First-principles data

When a neutral Ba vacancy in Ba2LaTi3O9 (space group Cmmm) (Ba-rich) is calculated with r2SCAN+U, the unrelaxed E_form is 4.41 eV and the variation of the total magnetic moment is -2.1 Bohr magnetons.

When a neutral vacant phosphorus site (VP) in Ir2NaP2 (space group I4/mmm, tetragonal) (at the P-rich extreme) is calculated with r2SCAN, the unrelaxed E_form is 2.16 eV and the variation of the total magnetic moment is 0.0 Bohr magnetons.

When a neutral vacant platinum site (VPt) in monoclinic Pt3Si (Wyckoff site 4g, x = 0, y = 0.18, z = 0, platinum-rich environment) is calculated with r2SCAN, the unrelaxed E_form is 1.40 eV and the variation of the total magnetic moment is 0.0 Bohr magnetons.

When a neutral vacant carbon site (VC) in C4HfTa3 (space group Pm-3m, cubic) (1b site (0.5, 0.5, 0.5), under C-rich conditions) is calculated with r2SCAN, the unrelaxed E_form is 0.90 eV and the variation of the total magnetic moment is 0.0 Bohr magnetons.